Task: estimate the r2SCAN meta-GGA result for Ag5InGe [No. 123].
Answer: volume per atom 18.8 Å3/atom